SnGeS2 (space group P4/mmm) was studied in MACE-MPA-0 (machine-learned potential) (remark: without LO-TO splitting), where its ω_max(Γ) equals 143 1/cm.

Fe6MnPt (space group P4/mmm) was studied in MACE-MPA-0 (machine-learned potential) (remark: without LO-TO splitting), where its ω_max(Γ) equals 211 1/cm.

Within GFN1-xTB (tight binding), Al4AsP3 (space group Amm2) (remark: without LO-TO splitting) is found to have an ω_max(Γ) of 384 1/cm.

Within PBEsol, BaClF (space group P4/nmm) (cell parameters taken from SrFCl) (remark: without LO-TO splitting) is found to have an ω_max(Γ) of 346 1/cm.

TaVN2 (space group P-6m2) (+2% biaxial strain in the (0001) plane) was studied in r2SCAN (remark: without LO-TO splitting), where its ω_max(Γ) equals 629 1/cm.

hcp Hf was studied in r2SCAN (remark: without LO-TO splitting), where its ω_max(Γ) equals 92 1/cm.

PbGeSi4N8 (space group I-4) was studied in GFN1-xTB (tight binding) (remark: without LO-TO splitting), where its ω_max(Γ) equals 870 1/cm.

Within SevenNet-0+D3(BJ) (machine-learned potential), Cd3Mg2O8Sn3 (space group C2) (remark: doubtful: it relaxed to a cell whose proportions differ from the given one's by over 8%; without LO-TO splitting) is found to have an ω_max(Γ) of 532 1/cm.

Within PET-OMat-S (machine-learned potential), MgInB2C2 (space group Pmm2) (remark: without LO-TO splitting) is found to have an ω_max(Γ) of 1222 1/cm.

corundum-type O3Rh2 (under biaxial strain of -0.8% in the (0001) plane) was studied in SevenNet-0+D3(BJ) (machine-learned potential) (remark: without LO-TO splitting), where its ω_max(Γ) equals 525 1/cm.

As2Ga3P (space group P3m1) ((0001) in-plane biaxial strain of +1.5%, no out-of-plane cell relaxation) was studied in SevenNet-0 (machine-learned potential) (remark: without LO-TO splitting), where its ω_max(Γ) equals 333 1/cm.

Within PET-OMat-S (machine-learned potential), NTi (space group Fm-3m) (cell parameters taken from HfN) (remark: without LO-TO splitting) is found to have an ω_max(Γ) of 305 1/cm.